Calculated properties

* glassy Nb2O5-La2O3-SiO2 (molar ratio 68.2:18.7:13.1): r2SCAN with HSE06's shift (remark: a learned potential made the glass) computed optical gap E_opt from Tauc extrapolation 4.32 eV, refractive index at 633 nm 2.124
* glassy HfO2-Sc2O3-Y2O3-ZrO2 (molar ratio 61.2:13.7:11.2:13.7): r2SCAN with HSE06's shift (remark: a learned potential made the glass) computed optical gap E_opt from Tauc extrapolation 5.45 eV, refractive index at 633 nm 2.093
* glassy Hf0.81Al0.13Si0.06O1.07N0.58: r2SCAN with HSE06's shift (remark: a learned potential made the glass) computed optical gap E_opt from Tauc extrapolation 3.69 eV, refractive index at 633 nm 2.275
* glassy Se46Sb27Ge15Si12: r2SCAN with HSE06's shift (remark: a learned potential made the glass; this method failed a lab check: Tauc gap, between like materials) computed optical gap E_opt from Tauc extrapolation 0.973 eV
* amorphous As19Se81: r2SCAN with HSE06's shift (remark: a learned potential made the glass; this method failed a lab check: Tauc gap, between like materials) computed optical gap E_opt from Tauc extrapolation 1.51 eV
* glassy Si0.72Mg0.23B0.05O0.82N0.62: r2SCAN with HSE06's shift (remark: a learned potential made the glass) computed optical gap E_opt from Tauc extrapolation 5.36 eV, refractive index at 633 nm 1.743
* glassy Se61As25Sb14: r2SCAN with HSE06's shift (remark: a learned potential made the glass; this method failed a lab check: Tauc gap, between like materials) computed optical gap E_opt from Tauc extrapolation 1.56 eV
* glassy HfO2-Ta2O5-Al2O3 (molar ratio 75.8:16.1:8.1): r2SCAN with HSE06's shift (remark: a learned potential made the glass) computed optical gap E_opt from Tauc extrapolation 4.86 eV, refractive index at 633 nm 2.098
* glassy La2O3-TiO2-HfO2-SiO2 (molar ratio 30.7:39.2:19.6:10.5): r2SCAN with HSE06's shift (remark: a learned potential made the glass) computed optical gap E_opt from Tauc extrapolation 4.78 eV, refractive index at 633 nm 2.074
* glassy Si0.73Ba0.27O1.01N0.48: r2SCAN with HSE06's shift (remark: a learned potential made the glass) computed optical gap E_opt from Tauc extrapolation 5.13 eV, refractive index at 633 nm 1.741
* amorphous Al55La45 oxide: r2SCAN with HSE06's shift (remark: a learned potential made the glass) computed optical gap E_opt from Tauc extrapolation 5.70 eV, refractive index at 633 nm 1.866
* glassy Y2O3-Al2O3-Ta2O5 (molar ratio 48:26:26): r2SCAN with HSE06's shift (remark: a learned potential made the glass) computed optical gap E_opt from Tauc extrapolation 5.22 eV, refractive index at 633 nm 1.949